{"formula": "NbNi₃", "sg": "#139", "case": "in the VNi₃ lattice", "xc": "PBE", "average nearest-neighbor distance [Å]": 2.495, "mean distance between the niobium site and the 12 closest atoms [Å]": 2.514}
{"formula": "Al2B2N3P", "sg": "P3m1", "case": "on the lattice of Ga2B2N3P", "xc": "PBEsol", "average nearest-neighbor distance [Å]": 1.719, "mean first-shell distance at the Al site [Å]": 1.881}
{"formula": "rhombohedral NaNbO₃", "sg": "#161", "case": "(0001) in-plane biaxial strain of +2.4%, no out-of-plane cell relaxation", "xc": "PBEsol", "average nearest-neighbor distance [Å]": 2.024, "distance from sodium to the closest atom in its first coordination shell [Å]": 2.550, "longest Na bond length in the first coordination shell [Å]": 2.558}
{"formula": "Sn₃SSe₅", "case": "sheet", "xc": "PBE", "average nearest-neighbor distance [Å]": 2.696, "vertical height h between the lowest and highest atoms [Å]": 3.240, "a-axis lattice constant [Å]": 3.844, "lattice constant b [Å]": 19.94, "mean distance between the tin site and the 6 closest atoms [Å]": 2.720}
{"formula": "NbWSn₂S₈", "sg": "#8", "case": "under uniaxial strain of +3% in the [100] direction, other dimensions fixed", "xc": "PBE+D3(BJ)", "average nearest-neighbor distance [Å]": 2.447, "distance from tungsten to the closest atom in its first coordination shell [Å]": 2.360, "longest W bond length in the first coordination shell [Å]": 2.446}
{"formula": "Ni8Ge5Si3", "sg": "Pm", "case": "+4.5% shear strain between [100] and [010]", "xc": "PBE", "average nearest-neighbor distance [Å]": 2.325, "distance from germanium to the closest atom in its first coordination shell [Å]": 2.345, "longest Ge bond length in the first coordination shell [Å]": 2.868}
{"formula": "PAsO₄", "sg": "#62", "case": "(001) in-plane biaxial strain of -2.4%, no out-of-plane cell relaxation", "xc": "PBE+D3(BJ)", "average nearest-neighbor distance [Å]": 1.590, "distance from arsenic to the closest atom in its first coordination shell [Å]": 1.829, "longest As bond length in the first coordination shell [Å]": 1.836}
{"formula": "Co₃NiGeSi₃", "sg": "#6", "case": "in the Pt₃NiGeSi₃ lattice", "xc": "PBEsol", "average nearest-neighbor distance [Å]": 2.385, "mean distance between the cobalt site and the 10 closest atoms [Å]": 2.637}
{"formula": "La₃Ru₄Fe₄B₆", "sg": "#42", "case": "[010], [100] shear strain component = +1.5%", "xc": "PBEsol", "average nearest-neighbor distance [Å]": 2.222, "distance from ruthenium to the closest atom in its first coordination shell [Å]": 2.165, "longest Ru bond length in the first coordination shell [Å]": 2.257}
{"formula": "Zr₅Sn₃O", "sg": "#193", "case": "[0001], [11̄00] shear strain component = +6.75%", "xc": "r2SCAN", "average nearest-neighbor distance [Å]": 2.641, "distance from tin to the closest atom in its first coordination shell [Å]": 2.884, "longest Sn bond length in the first coordination shell [Å]": 3.794}
{"formula": "pyrochlore iridate Nd₂Ir₂O₇", "case": "(001) in-plane biaxial strain of +4.5%, no out-of-plane cell relaxation", "xc": "PBE", "average nearest-neighbor distance [Å]": 2.145, "distance from neodymium to the closest atom in its first coordination shell [Å]": 2.322, "longest Nd bond length in the first coordination shell [Å]": 2.642}
{"formula": "SnSi₂", "sg": "#156", "case": "in the GeSi₂ lattice", "xc": "PBEsol", "average nearest-neighbor distance [Å]": 2.345, "mean distance between the tin site and the 4 closest atoms [Å]": 2.432}
{"formula": "HfCrN₂", "sg": "#164", "case": "in the HfMoN₂ lattice", "xc": "PBE", "average nearest-neighbor distance [Å]": 2.197, "mean distance between the chromium site and the 6 closest atoms [Å]": 2.149}
{"formula": "TlGaSeTe", "sg": "#5", "case": "[100], [010] shear strain component = +3.38%", "xc": "PBE", "average nearest-neighbor distance [Å]": 2.733, "distance from selenium to the closest atom in its first coordination shell [Å]": 2.478, "longest Se bond length in the first coordination shell [Å]": 2.905}
{"formula": "Ti₂GaB", "sg": "#194", "case": "in the Ti₂GaC lattice", "xc": "PBEsol", "average nearest-neighbor distance [Å]": 2.290, "mean distance between the boron site and the 6 closest atoms [Å]": 2.138}
{"formula": "GeCSi10", "sg": "Cm", "case": "+2.25% shear strain between [010] and [001]", "xc": "PBE", "average nearest-neighbor distance [Å]": 2.219, "distance from germanium to the closest atom in its first coordination shell [Å]": 2.209, "longest Ge bond length in the first coordination shell [Å]": 2.454}